Computed values

Crystal & Symmetry & Case & Functional & Result \\
\hline
NiAlSi (111) surface & Cmce, orthorhombic & non-spin-polarized & r2SCAN & surface energy σ 1.46 J m⁻² \\
Li$_{8}$Cu$_{3}$AlSi$_{4}$ & P-43m, cubic & - & r2SCAN & reflectance contrast between polarisations at 633 nm 0 points; mean interband contribution to Im ε between 800 and 2500 nm 11.8; mean absorption cross section per unit volume of a small sphere in water at wavelengths from 700 to 1350 nm 19.3 μm² per μm³; mean absorption cross section per unit volume of a small sphere in water at wavelengths from 400 to 700 nm 6.6 μm² per μm³ \\
TiCo4Be3 & P4/mmm & - & r2SCAN & volume 9.6 Å3/atom \\
SbSe & R-3m & - & HSE06 with spin-orbit coupling & E$_{g}$ (HSE06+SOC) 0.00 eV; E$_{inv}$ (HSE06, negative for inverted bands) -0.16 eV; HSE06 topological band gap 0.00 eV \\
YAlTeO$_{6}$ & P312, trigonal & temperature: 300 & Boltzmann equation in r2SCAN & r2SCAN direction-averaged lattice thermal conductivity κ$_{L}$ at 300 K 13.0 W/(m K); κ$_{lat}$ along the lowest-conductivity axis (T = 300 K, BTE, r²SCAN) 10.96 W/(m K); κ$_{L}$ anisotropy (max/min) at 300 K from the r²SCAN phonon BTE 1.27; mean phonon Γ/ω at 300 K (r2SCAN BTE) 0.89 %; proportion of κ$_{L}$ due to wave-like phonon tunnelling at 300 K (Boltzmann equation, r2SCAN) 1.34 % \\
MgAs$_{2}$O$_{6}$ & P-31m, trigonal & - & r2SCAN & formation energy from the elements -1.77 eV atom⁻¹ \\
AgCd$_{3}$ & P-6m2, hexagonal & - & r2SCAN & G-modulus 26 GPa; modulus of elasticity in tension 69 GPa \\
Sc3MoO6 & R-3 & - & HSE06, on the structure from r2SCAN+U, of the electrons alone, at long wavelengths & birefringence Δn 0.011; optical refractive index 2.087 \\